Within HSE06, a (11-20) slab of MgSnCoF6 (space group P312) (film thickness 5.3 Å) is found to have an ionization potential (IP) of 7.5 eV.

A Bi_Te center in a sheet of WSTe (1 in every 12 substituted) was studied in HSE06 (remark: doubtful), where its ionization potential (IP) equals 5.2 eV.

A (0001) slab of Mg3BN3 (magnesium boron nitride) (space group P63/m) (film thickness 6.7 Å) was studied in sX-LDA, where its ionization potential (IP) equals 5.6 eV.

Within TM, a (110) slab of SrScCuSeTe2 (space group Cmcm) (film thickness 11.9 Å) is found to have an ionization potential (IP) of 4.7 eV.

A (101) slab of MgGa2Te4 (space group I-42m) (film thickness 21.4 Å) was studied in r2SCAN+rVV10, where its ionization potential (IP) equals 5.6 eV.

A (11-20) slab of LiSnBr3 (space group R3c) (film thickness 10.8 Å) was studied in PBEsol, where its ionization potential (IP) equals 6.3 eV.

Within HSE06, the (100) surface of Hg3Zn2Te5 (space group I-4m2) (4.5 Å film) is found to have an ionization potential (IP) of 5.5 eV.

Within WC, a (001) slab of ordered PbS0.2Se0.4Te0.4 (space group Immm) (film thickness 11.0 Å) is found to have an ionization potential (IP) of 4.1 eV.

A (001) slab of SnGe2 (space group I41/amd) (9.0 Å layer with hydrogen surface passivation) was studied in HSE06, where its ionization potential (IP) equals 4.9 eV.

Within r2SCAN, a 2D form of BaRh2F12 (space group P-1) (layer count 2) is found to have an ionization potential (IP) of 8.9 eV.

A (11-20) slab of Sr2ScBiO6 (space group R-3) (film thickness 11.6 Å) was studied in vdW-DF, where its ionization potential (IP) equals 5.8 eV.

Within mTASK, a sheet of InClBr2 (space group P1) (2 layers) is found to have an ionization potential (IP) of 8.1 eV.

The (100) surface of Cd3Se2Te (space group Imm2) (13.2 Å film) was studied in HISS, where its ionization potential (IP) equals 6.4 eV.

Within PBEsol, a (11-20) slab of ordered In0.5Al0.5Te (space group R3m) (film thickness 6.1 Å) is found to have an ionization potential (IP) of 4.6 eV.

A 2D form of HfTe5 (hafnium pentatelluride) (space group Cm) (layer count 3) was studied in N12-SX (remark: doubtful), where its ionization potential (IP) equals 4.7 eV.

Within LDA, a (100) slab of K3BiO4 (space group P-1) (film thickness 12.1 Å) is found to have an ionization potential (IP) of 4.5 eV.

The (100) surface of AcZnAsO (space group P4/nmm) (8.3 Å film) was studied in HSEsol, where its ionization potential (IP) equals 4.0 eV.

A (010) slab of Cu2GeS2Se (space group Imm2) (film thickness 5.6 Å) was studied in PBEsol, where its ionization potential (IP) equals 4.9 eV.

A 2D form of ZrSnSe4 (space group Cmc21) (layer count 2) was studied in HSE12s, where its ionization potential (IP) equals 5.3 eV.

A (010) slab of Mn2ZrWO8 (space group Cmmm) (film thickness 3.5 Å) was studied in PBEsol (remark: not the ground state), where its ionization potential (IP) equals 7.0 eV.

Within PBEsol, a (100) slab of ordered In0.5Ga0.5P0.5Sb0.5 (space group Pmm2) (film thickness 18.9 Å) is found to have an ionization potential (IP) of 4.5 eV.

Within PBEsol+D3(BJ)-ATM, a sheet of Sb2S2Te (space group R3m) (1 layer) (remark: doubtful) is found to have an ionization potential (IP) of 4.9 eV.

Within HSE06, a (010) slab of In3Al2N3P2 (space group Cm) (film thickness 7.2 Å) is found to have an ionization potential (IP) of 5.7 eV.

Within LDA, a (10-10) slab of CsMgI3 (cesium magnesium iodide) (space group P63/mmc) (film thickness 14.1 Å) is found to have an ionization potential (IP) of 5.5 eV.

The (110) surface of Mg2SeTe (space group I-42d) (4.4 Å film) was studied in MS-B86bl, where its ionization potential (IP) equals 6.2 eV.

A slab cut parallel to the (101) plane of BaCaAsF (ca. 8 Å thick, in the ordered crystal's own setting, outermost Ca sites occupied by Zn) was studied in PBEsol, where its ionization potential (IP) equals 4.1 eV.

The (010) surface of In3Ga2As3Sb2 (space group Imm2) (4.3 Å film) was studied in PBEsol, where its ionization potential (IP) equals 4.5 eV.

Within MS-PBEl, a (010) slab of RhSbO4 (space group P21/c) (film thickness 9.2 Å) is found to have an ionization potential (IP) of 6.2 eV.

Within r2SCAN, the (001) surface of KMnO4 (space group Pnma) (7.4 Å film) is found to have an ionization potential (IP) of 8.0 eV.

Within r2SCAN+rVV10, a (100) slab of LuCoH3 (space group Cmcm) (film thickness 7.1 Å) is found to have an ionization potential (IP) of 3.4 eV.

The (110) surface of thortveitite-type Ca2As2O7 (space group C2/m) (11.1 Å film) was studied in r2SCAN (remark: doubtful: the cells may differ in a second way, such as a distortion that only some of them made, so their differences needn't come from the stated change), where its ionization potential (IP) equals 6.9 eV.

Within PBEsol, a (010) film of KCNS (about 13 Å thick) is found to have an ionization potential (IP) of 6.0 eV.